Calculations on Ni2SbTe (space group P-6m2) (temperature: 300) with r²SCAN (remark: without scattering by electrons; metallic, and in good metals electrons carry most of the heat; the lattice part leaves out scattering by electrons, so may be too high) yield a κ_L along the highest-κ direction at 300 K (r2SCAN, BTE) of 3.63 W m-1 K-1, an isotopically pure average lattice thermal conductivity at 300 K (r2SCAN, BTE) of 3.59 W m-1 K-1, a κ_ph,a (300 K, r2SCAN BTE) of 3.63 W m-1 K-1, a κ_ph(300 K) parallel to b from the Peierls–Boltzmann equation at the r²SCAN level of 3.63 W m-1 K-1 and a c-axis κ_lat at 300 K from first-principles Boltzmann transport (r²SCAN) of 3.40 W m-1 K-1.
Calculations on MgTa₂N₃ (space group P6₃/mcm, hexagonal) with r2SCAN, at 300 K with vibrations yield a r2SCAN volume at 300 K including vibrational effects of 10.32 Å³/atom.
Calculations on BaMnTeO₆ (space group P312, trigonal) (double counting: following, kelvin: 600, wavelength: 200) with r2SCAN+DMFT at 600 K with no U on the anions yield an energy gap of the paramagnetic phase in the DMFT optical-response calculation of 2.0 eV.
Calculations on Cs₁₂Rb₃Au₄ (space group Im3̄m, cubic) with r²SCAN yield a variation of reflectance R with polarisation at 633 nm of 0 points and a color coordinate difference a* − b* of -1.0.
Calculations on Y3Sb5O12 (space group I-43m) with r²SCAN yield a κ_ph,a (300 K, r2SCAN BTE) of 1.67 W m-1 K-1, a κ_ph(300 K) parallel to b from the Peierls–Boltzmann equation at the r²SCAN level of 1.67 W m-1 K-1, a c-axis κ_lat at 300 K from first-principles Boltzmann transport (r²SCAN) of 1.67 W m-1 K-1, a κ-weighted median phonon MFP (r2SCAN, BTE, 300 K) of 39.0 nm, an isotopically pure average lattice thermal conductivity at 300 K (r2SCAN, BTE) of 1.80 W m-1 K-1 and a four-phonon (4ph) share of scattering among the phonons responsible for heat transport at 300 K from the Peierls–Boltzmann equation in r2SCAN of 7.1 %.
With r²SCAN, we obtain for ZrMn₆Ga₂Sn₄ (space group P6/mmm, hexagonal) a volume of 18 Å³/atom.
Calculations on Y₄C₅ (space group Pbam, orthorhombic) with r²SCAN yield an enthalpy of formation of -0.5 eV atom⁻¹.
With strained cells' stresses (r2SCAN+rVV10), we obtain for BiScO₄ (space group P2/c, monoclinic) a longitudinal (P-wave) modulus fed into AMSET of 244 GPa.
Calculations on breyite (CaSiO₃) (space group P1̄, triclinic) with BSE on r2SCAN yield a linear dichroism in O K-edge XAS of 2.18 Mb and a Bethe-Salpeter exciton binding energy E_b of the first O 1s absorption peak of 0.3 eV.
Calculations on YHfF₇ (space group P2₁, monoclinic) with r2SCAN0 yield a static dielectric constant κ of 7.
Calculations on Cs₇O₂I₃ (space group Cmmm, orthorhombic) with r2SCAN+rVV10, averaged at 300 K yield a direction-averaged hole mass of 1.19 m_0.
Calculations on BaIn₂I₆ (space group R3, rhombohedral) with r2SCAN+rVV10 yield a modulus of rigidity of 4 GPa and an E-modulus of 11 GPa.
Calculations on PrMg₄Ga₂ (space group Cmmm, orthorhombic) with r²SCAN yield a volume of 22 Å³/atom.
Calculations on Sc₂SnTe₄ (space group Pnma, orthorhombic) with r2SCAN+rVV10 yield a volume of 30 Å³/atom.
Experiment gives BiVO4 (pucherite, Pbcn) a density of 6.57 g/cm³ (calculated from X-ray cell). Calculations on tetragonal scheelite BiVO₄ (space group I4₁/a, tetragonal) with r2SCANh yield a calculated smallest direct gap of 3.25 eV, a density ρ of 7.11 g/cc and a signed distance to the hull of all other phases (positive above) of -61 meV atom⁻¹.
Calculations on NaPr₃Ge₄O₁₃ (space group P1̄, triclinic) with r²SCAN (remark: 4f moments left out) yield a total magnetic moment per atom of 0.0 μB per atom.